Crystal  Space group  System  Method  Electron affinity (EA) [eV]
MgC2  I4/mmm  (001) surface, 14.1 Å film  GGA-PBEsol  4.81